DFT results

compound & symmetry & case & theory & remark & result \\
\hline
monoclinic Os2O2Br3Cl & C2, No. 5 & - & TM & doubtful: it includes the strain energy of another functional's geometry & ΔE_mix vs. Immm OsOCl2 and Immm OsOBr2 2.238 meV per atom \\
orthorhombic Cs4TlBi3 & Pmm2, No. 25 & neutral F(i) center, 32-atom simulation cell & DFT (r2SCAN) & - & DOS near EF (about ±0.4 eV) 0.392 states/eV per atom \\